VMoMnFeAl (R3m, No. 160) by r2SCAN -> enthalpy of formation -0.2 eV/atom
Ca2Cr2O7 (C2/m, No. 12) by r2SCAN+U -> enthalpy of formation -2.5 eV/atom
HfZrGe (P-62m, No. 189) by r2SCAN -> enthalpy of formation -0.8 eV/atom
SrMgPtGa2 (Imm2) by r2SCAN -> enthalpy of formation -0.7 eV/atom
Rb2CeF6 (Immm, No. 71) by r2SCAN -> enthalpy of formation -3.6 eV/atom
Ag2Au2Zn7 (C2/m, No. 12) by r2SCAN -> enthalpy of formation -0.1 eV/atom
Fe3Co2Ir (Cmmm) by r2SCAN -> enthalpy of formation -0.2 eV/atom
Y2Ir3CuAl4 (P-4m2, No. 115) by r2SCAN -> enthalpy of formation -0.8 eV/atom
LaFeCoGe2 (I-4m2, No. 119) by r2SCAN -> enthalpy of formation -0.5 eV/atom
Pd14AuSn (Amm2, No. 38) by r2SCAN -> enthalpy of formation -0.1 eV/atom
MgTiPd14 (P4/mmm) by r2SCAN -> enthalpy of formation -0.3 eV/atom
Cs2Dy2NpS6 (C2/m, No. 12) by r2SCAN+rVV10 -> enthalpy of formation -2.1 eV/atom
AgPSe4 (C2/c, No. 15) by r2SCAN+rVV10 -> enthalpy of formation 0.0 eV/atom
Sc3TaRh4 (P4/mmm) by r2SCAN -> enthalpy of formation -0.9 eV/atom
CaB4S7 (Pmn21, No. 31) by r2SCAN -> enthalpy of formation -0.8 eV/atom
K4TlMn3Br12 (Im-3m, No. 229) by r2SCAN+U+rVV10 -> enthalpy of formation -1.4 eV/atom